ωB97M-V/C-PCM//B3LYP-D4 gives the aqueous cleavage of the Si-O bond of Si(CH=CH2)(CH3)2-OSiH3 (a cluster model of a silylated oxide or low-k film) by OH⁻ (3 further explicit waters, etchant at 1 mol/L, associative path) (remark: this method missed its lab check; the change with temperature is unreliable) a log10 of the Eyring rate per bond in s⁻¹ (80 °C, 1 mol/L of etchant) of 1.8.
ωB97M-V/SMD//B3LYP-D4 gives the aqueous oxidation of the Ga-Sb bond of Ga(OH)2(H2O)-SbH2 (a cluster model of GaSb) by H2O2 (3 further explicit waters, etchant at 1 mol/L, multistep oxidation) (remark: this method missed its lab check; B3LYP-D4 and ωB97M-V disagree, so the saddle may be misplaced; probably too high, as this functional overestimates saddles with a long O-O bond; the metal has fewer neighbors than in many solids, so may react far more easily than its film; the metal may hold too few waters; ωB97M-V's barriers on metals are below measured ones) a log10 of the Eyring rate per bond in s⁻¹ (25 °C, 1 mol/L of etchant) of -5.8.
PBE0-D3(BJ)/SMD//B3LYP-D4 predicts that the aqueous cleavage of the Si-O bond of Si(OH)2F-OH by F⁻ with NH4⁺ (3 further explicit waters, etchant at 1 mol/L, its parts already together, associative path) (remark: this method missed its lab check; the change with temperature is unreliable) has a log10 of the Eyring rate per bond in s⁻¹ (80 °C, 1 mol/L of preassociated etchant) of 4.0.
r²SCAN-D4/SMD//B3LYP-D4 predicts that the aqueous cleavage of the Si-N bond of Si(NH2)3-NHBH2 (a cluster model of SiBN) by HF (3 further explicit waters, etchant at 1 mol/L, associative path) (remark: this method missed its lab check; the change with temperature is unreliable; probably overstates the barrier, as another protonated group would leave first; ωB97M-V's Si-N barriers are far below those from measured etch rates) has a log10 of the Eyring rate per bond in s⁻¹ (80 °C, 1 mol/L of etchant) of 0.2.
PBE0-D3(BJ)/SMD//B3LYP-D4 predicts that the aqueous cleavage of the W-O bond of WO2(OH)-OWO2OH (a cluster model of WO3) by HF (6 further explicit waters, etchant at 1 mol/L, a path on which the metal first binds the new group) (remark: this method missed its lab check; the change with temperature is unreliable; the metal has fewer neighbors than in many solids, so may react far more easily than its film; the metal may hold too few waters; ωB97M-V's barriers on metals are below measured ones; forms with a further bridge, which can be much lower, were left out) has a log10 of the Eyring rate per bond in s⁻¹ (80 °C, 1 mol/L of etchant) of 4.9.
LC-ωPBE-D3(BJ)/SMD//B3LYP-D4 gives aqueous-phase scission of the aluminum–nitrogen bond in Al(OH)₂(H₂O)-NHAl(OH)₂(H₂O) (a molecular model for AlN) by NH₃ (3 further explicit waters, etchant at 1 mol/L, a path on which the metal first binds the new group) (remark: this method missed its lab check; the change with temperature is unreliable; the metal has fewer neighbors than in many solids, so may react far more easily than its film; the metal may hold too few waters; ωB97M-V's barriers on metals are below measured ones; forms with a further bridge, which can be much lower, were left out) a log10 of the Eyring rate per bond in s⁻¹ (80 °C, 1 mol/L of etchant) of 3.1.
PBE0-D3(BJ)/SMD//B3LYP-D4 gives Si-Si scission by HF₂⁻(aq) (Si model cluster: SiH₂(SiH₃)-SiH₃) (4 further explicit waters, etchant at 1 mol/L, associative path) (remark: this method missed its lab check; the change with temperature is unreliable) a log10 of the Eyring rate per bond in s⁻¹ (80 °C, 1 mol/L of etchant) of -4.6.
LC-ωPBE-D3(BJ)/SMD//B3LYP-D4 predicts that the aqueous cleavage of the Si-O bond of Si-OH at a bridgehead of the cage Si(OSiH2O)3SiH (a cluster model of SiO2) by H3PO4 (3 further explicit waters, etchant at 1 mol/L, associative path) (remark: this method missed its lab check; the change with temperature is unreliable) has a log10 of the Eyring rate per bond in s⁻¹ (80 °C, 1 mol/L of etchant) of 1.8 and a log10 of the Eyring rate per bond in s⁻¹ (160 °C, 1 mol/L of etchant) of 1.7.
ωB97M-V/C-PCM//B3LYP-D4 predicts that the wet-etch step in which acid hydrolysis with H₃O⁺(aq) breaks the Si-O bond of SiF₃-OB(OH)₂ (model cluster for borosilicate glass) (3 further explicit waters, etchant at 1 mol/L, associative path) (remark: this method missed its lab check; probably too high, as the hydronium must stay beside the bond) has a log10 of the Eyring rate per bond in s⁻¹ (25 °C, 1 mol/L of etchant) of -1.1.
r²SCAN-D4/SMD//B3LYP-D4 predicts that the aqueous cleavage of the Si-O bond of Si(OH)3-OSO2OH (a cluster model of SiO2 in sulfuric acid) by H2PO4⁻ (3 further explicit waters, etchant at 1 mol/L, associative path) (remark: this method missed its lab check; the change with temperature is unreliable) has a log10 of the Eyring rate per bond in s⁻¹ (80 °C, 1 mol/L of etchant) of 8.4 and a log10 of the Eyring rate per bond in s⁻¹ (160 °C, 1 mol/L of etchant) of 9.2.
r²SCAN-D4/SMD//B3LYP-D4 predicts that the aqueous oxidation of the Si-H bond of Si(SiH3)(NH2)(OH)-H (a cluster model of silicon with nitrogen) by HO2⁻ (3 further explicit waters, etchant at 1 mol/L, multistep oxidation) (remark: this method missed its lab check; the change with temperature is unreliable; probably overstates the barrier, as another protonated group would leave first; B3LYP-D4 and ωB97M-V disagree, so the saddle may be misplaced) has a log10 of the Eyring rate per bond in s⁻¹ (80 °C, 1 mol/L of etchant) of 7.2.
ωB97M-V/C-PCM//B3LYP-D4 gives Ga–O bond cleavage in Ga(OH)₂(H₂O)-OGa(OH)₂(H₂O) (a cluster model of Ga₂O₃) by F⁻ in aqueous solution (3 further explicit waters, etchant at 1 mol/L, a path on which the metal first binds the new group) (remark: this method missed its lab check; the change with temperature is unreliable; the metal has fewer neighbors than in many solids, so may react far more easily than its film; the metal may hold too few waters; ωB97M-V's barriers on metals are below measured ones; forms with a further bridge, which can be much lower, were left out) a log10 of the Eyring rate per bond in s⁻¹ (80 °C, 1 mol/L of etchant) of 9.5.
LC-ωPBE-D3(BJ)/SMD//B3LYP-D4 predicts that the joint attack of H₃PO₄ and H₃O⁺ in water cleaving the Si-O bond in Si(CH₃)₃-OSi(OH)₃, a cluster representing a silylated oxide or low-k film (3 further explicit waters, etchant at 1 mol/L, its parts already together, direct path with no adduct) (remark: this method missed its lab check) has a log10 of the Eyring rate per bond in s⁻¹ (25 °C, 1 mol/L of preassociated etchant) of -5.7.
PBE0-D3(BJ)/SMD//B3LYP-D4 predicts that OH⁻ attack on a Si(OH)₃-Ge(SiH₃)₃ cluster representing SiGe with Si–Ge bond rupture in aqueous medium (3 further explicit waters, etchant at 1 mol/L, associative path) (remark: this method missed its lab check; the change with temperature is unreliable; ωB97M-V's barriers for Ge and SiGe are far above those from measured etch rates) has a log10 of the Eyring rate per bond in s⁻¹ (80 °C, 1 mol/L of etchant) of 3.2.
PBE0-D3(BJ)/SMD//B3LYP-D4 gives the aqueous cleavage of the Si-N bond of Si(NH2)(OH)2-NHSiH3 (a cluster model of silicon nitride) by H2PO4⁻ (3 further explicit waters, etchant at 1 mol/L, associative path) (remark: this method missed its lab check; the change with temperature is unreliable; probably overstates the barrier, as another protonated group would leave first; ωB97M-V's Si-N barriers are far below those from measured etch rates) a log10 of the Eyring rate per bond in s⁻¹ (80 °C, 1 mol/L of etchant) of 7.5 and a log10 of the Eyring rate per bond in s⁻¹ (160 °C, 1 mol/L of etchant) of 7.0.
DLPNO-CCSD(T)/CBS//B3LYP-D4 plus ωB97M-V/SMD solvation gives Si-H bond oxidation by ClO⁻ in water (Si cluster model Si(SiH₃)₂F-H) (3 further explicit waters, etchant at 1 mol/L, multistep oxidation) (remark: this method missed its lab check; the change with temperature is unreliable; only the oxidant's O transfer was searched, and its Cl transfer may be much faster) a log10 of the Eyring rate per bond in s⁻¹ (80 °C, 1 mol/L of etchant) of 4.0.
r²SCAN-D4/SMD//B3LYP-D4 predicts that the aqueous cleavage of the Sn-N bond of Sn(OH)3-NHSn(OH)3 (a cluster model of the oxidised surface of a nitride of Sn) by acid hydrolysis with H3O⁺ (3 further explicit waters, etchant at 1 mol/L, hydrolysis) (remark: this method missed its lab check; the change with temperature is unreliable; rough, as its top isn't a saddle; the metal has fewer neighbors than in many solids, so may react far more easily than its film; the metal may hold too few waters; ωB97M-V's barriers on metals are below measured ones; forms with a further bridge, which can be much lower, were left out) has a log10 of the Eyring rate per bond in s⁻¹ (80 °C, 1 mol/L of etchant) of 2.8 and a log10 of the Eyring rate per bond in s⁻¹ (160 °C, 1 mol/L of etchant) of 4.5.
LC-ωPBE-D3(BJ)/SMD//B3LYP-D4 predicts that acidic hydrolytic cleavage of the Ge-Ge linkage in the Ge cluster model Ge(GeH₃)₃-GeH₃ with aqueous H₃O⁺ (3 further explicit waters, etchant at 1 mol/L, direct path with no adduct) (remark: this method missed its lab check; the change with temperature is unreliable; ωB97M-V's barriers for Ge and SiGe are far above those from measured etch rates) has a log10 of the Eyring rate per bond in s⁻¹ (80 °C, 1 mol/L of etchant) of -17.6 and a log10 of the Eyring rate per bond in s⁻¹ (160 °C, 1 mol/L of etchant) of -13.6.
r²SCAN-D4/SMD//B3LYP-D4 gives the cleavage of the Si–N bond in the silicon nitride model cluster Si(NHSiH₃)F₂-NHSiH₃ by aqueous OH⁻ in the presence of N(CH₃)₄⁺ (3 further explicit waters, etchant at 1 mol/L, its parts already together, associative path) (remark: this method missed its lab check; the change with temperature is unreliable; ωB97M-V's Si-N barriers are far below those from measured etch rates) a log10 of the Eyring rate per bond in s⁻¹ (80 °C, 1 mol/L of preassociated etchant) of 6.8.
ωB97M-V/C-PCM//B3LYP-D4 predicts that the cleavage of the Si-N bond in SiF₃-NHSiH₃ (a Si3N4 model cluster) by aqueous F⁻ (6 further explicit waters, etchant at 1 mol/L, associative path) (remark: this method missed its lab check; the change with temperature is unreliable; another path, with a much lower barrier, may be taken instead; ωB97M-V's Si-N barriers are far below those from measured etch rates) has a log10 of the Eyring rate per bond in s⁻¹ (80 °C, 1 mol/L of etchant) of 7.3.
PBE0-D3(BJ)/SMD//B3LYP-D4 predicts that aqueous-phase scission of the titanium–oxygen bond in Ti(OH)₃-OTi(OH)₃ (a molecular model for TiO₂) by HF (1 further explicit water, etchant at 1 mol/L, a path on which the metal first binds the new group) (remark: this method missed its lab check; the change with temperature is unreliable; the metal has fewer neighbors than in many solids, so may react far more easily than its film; the metal may hold too few waters; ωB97M-V's barriers on metals are below measured ones; forms with a further bridge, which can be much lower, were left out) has a log10 of the Eyring rate per bond in s⁻¹ (80 °C, 1 mol/L of etchant) of 4.1.
ωB97M-V/C-PCM//B3LYP-D4 gives the tin silicate model compound SiF₃-OSn(OH)₃ undergoing Si–O cleavage by HF combined with H₃O⁺ in aqueous medium (3 further explicit waters, etchant at 1 mol/L, its parts already together, associative path) (remark: this method missed its lab check; the change with temperature is unreliable; the metal has fewer neighbors than in many solids, so may react far more easily than its film; the metal may hold too few waters; forms with a further bridge, which can be much lower, were left out) a log10 of the Eyring rate per bond in s⁻¹ (80 °C, 1 mol/L of preassociated etchant) of 8.1.
PBE0-D3(BJ)/SMD//B3LYP-D4 predicts that low-k OSG Si-C scission by F⁻(aq) with NH₄⁺(aq) (cluster model Si(OH)₂F-CH₃) (3 further explicit waters, etchant at 1 mol/L, its parts already together, associative path) (remark: this method missed its lab check; the change with temperature is unreliable) has a log10 of the Eyring rate per bond in s⁻¹ (80 °C, 1 mol/L of preassociated etchant) of -13.1.
ωB97M-V/C-PCM//B3LYP-D4 predicts that aqueous-phase scission of the silicon–oxygen bond in Si(OH)₃-OSi(OH)₃ (a molecular model for SiO₂) by HF (no further explicit waters, etchant at 1 mol/L, associative path) (remark: this method missed its lab check; the change with temperature is unreliable) has a log10 of the Eyring rate per bond in s⁻¹ (80 °C, 1 mol/L of etchant) of -3.0.